Computed values

According to rev-vdW-DF2, one Ru atom filling a single Si vacancy 0.3 Å beneath the Ni/Si-terminated (111) facet of NiSi (axes b < a < c, Ru relaxes off the site) (remark: a host atom moved far off its site) has a vertical offset of Ru above the highest atoms of the clean substrate of -0.66 Å, a Ru displacement from the ideal lattice site of 1.82 Å, a shortest d(Ru–Si) of 2.28 Å, a shortest d(Ru–Ni) of 2.40 Å, a net charge on ruthenium (Bader partitioning) of -0.65 e and a maximum host-atom displacement of 1.41 Å.